We ran r2SCAN+rVV10 on ZnHg3S4 (P-43m) and found that its volume is 24 Å³/atom.
We ran r2SCAN meta-GGA on the (100) face of rocksalt MnTe (Fm-3m) and found that its surface energy is 0.3 J/m2.
When MgGeN2 (I-42d) is calculated with r2SCAN meta-GGA, the energy of formation is -0.7 eV/atom.
We ran r2SCAN meta-GGA on SrB4O6F2 (P-1) and found that its energy of formation is -3.0 eV/atom.
When Nb8Mn (C2/m) is calculated with r2SCAN meta-GGA, the largest atomic moment is 3.23 μB, the magnetisation is 0.00 T, the size of the spin polarisation at Fermi level is 0.00 % and the lead of parallel spins over the best other order is -39.8 meV per magnetic atom.
When Nb4N5 (I4/m) is calculated with r2SCAN meta-GGA, the bulk modulus is 290 GPa.
When NiCu2SiO5 (C2/m) is calculated with r2SCAN+U, the density is 4.82 g/cm³ and the energy above competing phases is 42 meV/atom.
When Al3Fe4Si (P4/mmm) is calculated with DFT (PBEsol) (remark: the magnetic order is undecided), the largest atomic moment is 0.68 μB, the magnetisation is 0.22 T, the size of the spin polarisation at Fermi level is 56 % and the lead of parallel spins over the best other order is 2 meV per magnetic atom.
When In5As3S3 (Pmm2) is calculated with HSE06 hybrid DFT, the calculated band gap is 1.0 eV.
When GeIrO4 (Cmmm) is calculated with r2SCAN meta-GGA, the calculated band gap is 0.0 eV.
We ran HSE06 hybrid DFT on LiCl·H2O (Cmcm) and found that its calculated band gap is 7.0 eV.
When B11 AuTi (P4/nmm) is calculated with r2SCAN meta-GGA, the bulk modulus is 156 GPa.